With a learned potential, on a structure that the potential relaxed and DFT didn't, we obtain for Cs2RbTe3 (Cmcm) a volume by a learned potential, on a structure that it relaxed and DFT didn't of 48.21 Å³ per atom, a formation energy by a learned potential, on a structure that it relaxed and DFT didn't of -1.006 eV per atom and an energy above rivals by a learned potential, on a structure that it relaxed and DFT didn't of 35 meV per atom. With a learned potential, on a structure that the potential relaxed and DFT didn't, we obtain for NbNiP$_{8}$ (#163) a volume by a learned potential, on a structure that it relaxed and DFT didn't of 15.05 Å³ per atom, a formation energy by a learned potential, on a structure that it relaxed and DFT didn't of -0.382 eV per atom and an energy above rivals by a learned potential, on a structure that it relaxed and DFT didn't of -6 meV per atom.